WReO6 [P4/mmm] was studied in PBE (remark: doubtful: it includes the strain energy of another functional's geometry), where its energy per atom referenced to the P4/mbm atomic arrangement equals -0.105 meV/atom.